First-principles data

compound  symmetry  system  theory  remark  result
ordered In₀.₇₅Ga₀.₂₅Te₀.₅Se₀.₅  Cm, #8  two-dimensional (2D) nanosheet, 1L nanosheet  PBE+D3(BJ)  doubtful  electron affinity 4.37 eV
ZnCo₂S₄  Fd-3m, #227  -  PBE  -  formation energy per atom -0.51 eV per atom
rutile ZnF2  P42/mnm  (110) surface, 6.7 Å film  PBE  doubtful: it includes the strain energy of another functional's geometry  E_surf 0.31 J/m2
antifluorite dimagnesium silicide  -  Cu atom occupying a Mg lattice site, 1-in-32 replacement  r²SCAN  -  lattice parameter a 6.315 Å; ⟨d⟩ from the doped site to its 4 NNs 2.676 Å; volume change per atom -1.072 %